Simulation summary

| Formula | Space group | System | Theory | Result |
|---|---|---|---|---|
| C6N6Se3 | P21 | pressurized to 2 GPa | r2SCAN+D3(BJ) | hole mass (harmonic mean over directions) 1.299 m_e |
| NaNbSe2 | P-6m2 | on the lattice of NaNbS2 | r2SCAN | calculated smallest direct gap 1.545 eV |
| Cu2Ag | I4/mmm | - | r2SCAN+SOC | density of states within about 0.2 eV of the Fermi level 0.270 states/eV per atom |
| PtSn2V2S10 | P-3m1 | - | rev-vdW-DF2 | lattice constant a 3.516 Å; lattice constant c 27.99 Å; density 4.738 g/cm³; mean distance to the nearest neighbour 2.465 Å |